LDA predicts that bismuth on the hafnium site (Bi(Hf)) in HfSiO4 (hafnium orthosilicate) (space group F-43m) (1 out of 4) (remark: doubtful: it includes the strain energy of another functional's geometry) has a ΔE_sub of 8.5 eV. HSE06@PBE predicts that O4Pt4SSe3 (space group P3m1) has a calculated band gap of 0.7 eV. PBEsol predicts that selenium on the arsenic site (Se(As)) in CuAu-I ordered In0.5Ga0.5As (space group P-4m2) (1 out of 16) (remark: doubtful: it includes the strain energy of another functional's geometry) has a ΔE_sub of 0.1 eV. SevenNet-l3i5+D3(BJ) (machine-learned potential) predicts that a 2D slab of ordered BiSbSe0.5Te2.5 (space group Pm) (1L) has a cleavage energy Ecl of 0.4 J/m². When SiO2 (P3121) is measured, the band gap is 9.0 eV (quartz, approximate). HSE06@PBE predicts that low quartz (silicon dioxide) has a calculated largest gap near EF of 7.544 eV and a calculated ε(lowest unoccupied) − ε(highest occupied) of 7.544 eV. PBE predicts that a (001) slab of Ge2Mo3Si4 (space group C2/m) (6.2 Å thick) has a surface energy γ of 1.8 J/m². vdW-DF-cx gives the (010) surface of PdAuSn8 (space group C222) (17.3 Å film) (remark: doubtful) a density of states within about 0.2 eV of the Fermi energy of 0.446 states/eV per atom. r2SCAN predicts that NiSi (nickel monosilicide) (space group Pmmn) has a density of states within about 0.4 eV of the Fermi energy of 0.266 states/eV per atom. PBEsol predicts that a (110) slab of AsPdSe (space group P213) (12.9 Å thick) has a calculated band gap of 0.0 eV. PET-OMat-S (machine-learned potential) predicts that a (100) slab of tetragonal rutile vanadium dioxide (4.5 Å thick) has a surface energy γ of 1.0 J/m². TPSS gives Cl5Cs2IPbSn (space group Pmmm) (remark: doubtful: it includes the strain energy of another functional's geometry) an energy of mixing ΔE_mix (reference states: Cs2PbSnCl6 and Cs2PbSnI6, both in space group P4/mmm) of 28.51 meV per atom. HSE06@PBE predicts that GeO6Si2 (space group C222) has a calculated band gap of 6.6 eV. optB86b-vdW predicts that a sheet of 3R-MoSSe (space group R3m) (1 layer) (remark: doubtful) has an ionization potential of 5.4 eV. PET-OMat-S+D3(BJ) (machine-learned potential) gives a 2D slab of ordered GaTe0.5Se0.5 (space group P-3m1) (4-layer-thick film) a cleavage energy Ecl of 0.3 J/m². As measured, Cu (Fm-3m) has a mean surface energy of 1.65 J/m². r2SCAN predicts that a (0001) slab of hcp copper (4.1 Å thick) has a surface energy γ of 1.5 J/m². PET-OMat-S+D3(BJ) (machine-learned potential) gives ordered RbAuI0.5Cl2.5 (space group P1) a volume of 31 Å³/atom. LAK gives a neutral germanium antisite on the hafnium site (Ge(Hf)) in GeHfO4 (space group P63mc) (cell size N_atoms = 36) a calculated largest gap near EF of 4.564 eV and a calculated ε(lowest unoccupied) − ε(highest occupied) of 4.564 eV. PBE gives iron on the aluminum site (Fe(Al)) (12-fold site) in Al2CuIr (space group Cmme) (1 out of 16) a unit cell dimension a of 5.088 angstrom, a cell length b of 8.187 angstrom, a unit-cell edge length c of 5.224 angstrom, a mean dopant–neighbour distance over the 12 closest atoms of 2.698 angstrom and a relative change in volume per atom of -0.222 %. PBE gives CaSc2Se2Te2 (space group P2/m) (remark: doubtful) an average electron effective mass of 0.38 m0. r2SCAN predicts that a (11-20) slab of ordered Mg0.5Cd0.5S (space group P3m1) (6.1 Å thick) has a surface energy γ of 0.6 J/m². r²SCAN+D3(BJ) predicts that the (001) surface of CrB-type CaSi (space group Cmcm) (5.8 Å film) has a density of states within about 0.2 eV of the Fermi energy of 1.062 states/eV per atom. r2SCAN gives a neutral indium antisite on the arsenic site (In(As)) (site 5 of 5) in ordered In0.6Ga0.4As (space group Cm) (cell size N_atoms = 30) an average outward movement of the atoms coordinating the defect site of 0.108 angstrom and a maximum displacement of a host atom from its unrelaxed position of 0.127 angstrom. SevenNet-l3i5 (machine-learned potential) predicts that a (100) slab of GeS4Sc2 (space group I-4m2) (7.8 Å thick) has a surface energy γ of 0.3 J/m². LDA gives a (11-20) slab of ordered AlP0.5As0.5 (space group R3m) (3.9 Å thick) an E_vac − E_CBM of 4.0 eV.